DFT results

Q: What does EAM (force field) give for Ni6PdFe2 in C2/m (remark: without LO-TO splitting)?
A: The highest optical phonon frequency at Γ is 286 cm⁻¹.

Task: estimate the SevenNet-l3i5 (machine-learned potential) result for Pt2PdMn3 in P3m1 (remark: not the ground state; without LO-TO splitting).
Answer: highest optical phonon frequency at Γ 429 cm⁻¹

Task: estimate the EAM (force field) result for PdAu2Co in P4/mmm (remark: without LO-TO splitting).
Answer: highest optical phonon frequency at Γ 208 cm⁻¹

Task: estimate the MACE-MPA-0 (machine-learned potential) result for HfLu2N2S2 in I4/mmm (remark: without LO-TO splitting).
Answer: highest optical phonon frequency at Γ 733 cm⁻¹

Task: estimate the PET-OMat-S (machine-learned potential) result for ZnSnPbSe3 in P3m1 (remark: doubtful: it relaxed to a cell whose proportions differ from the given one's by over 8%; without LO-TO splitting).
Answer: highest optical phonon frequency at Γ 173 cm⁻¹

Task: estimate the LDA result for AgK2Br7 in I4/mmm (remark: without LO-TO splitting).
Answer: highest optical phonon frequency at Γ 258 cm⁻¹

Task: estimate the MACE-MPA-0 (machine-learned potential) result for Zr3Ti3Ga2 in P-6m2 (remark: without LO-TO splitting).
Answer: highest optical phonon frequency at Γ 192 cm⁻¹

Q: What does SevenNet-l3i5 (machine-learned potential) give for Ni3PdZr2HfSb4 in Pm (remark: without LO-TO splitting)?
A: The highest optical phonon frequency at Γ is 222 cm⁻¹.

Task: estimate the SevenNet-0 (machine-learned potential) result for La3ZnN in P4/mmm (remark: without LO-TO splitting).
Answer: highest optical phonon frequency at Γ 230 cm⁻¹

Q: What does LDA give for PbCa2O3 in P-3m1 (remark: without LO-TO splitting)?
A: The highest optical phonon frequency at Γ is 495 cm⁻¹.

Q: What does r2SCAN+D3(BJ) give for C2H4N4 in P21/c (at 0.5 GPa) (remark: without LO-TO splitting)?
A: The highest optical phonon frequency at Γ is 3345 cm⁻¹.

Task: estimate the LDA result for Ni4Ir in I4/mmm (remark: without LO-TO splitting).
Answer: highest optical phonon frequency at Γ 294 cm⁻¹